Calculated properties

Compound & System & Method & Remark & Net s spin on the atom (in its PAW sphere) [electrons] & Net p spin on the atom (in its PAW sphere) [electrons] & Net d spin on the atom (in its PAW sphere) [electrons] \\
\hline
amorphous InGaZnO$_4$ with a low mass density of 4.75 g cm⁻³ & Zn atom (neighbours O at 1.91, 1.97 and 1.99 Å; nearest metal In at 3.00 Å; 1.96 Å from the defect) at an O vacancy holding one H (charge 0; as H on metal; the missing O was bonded to 1 In, 1 Ga and 1 Zn; nearest metals In at 1.8 Å, Zn at 2.0 Å, Ga at 2.3 Å, In at 3.7 Å and Zn at 4.1 Å) & r²SCAN & a learned potential made the glass; this form is never the stable one in HSE06 & 0.018 & 0.025 & 0.009 \\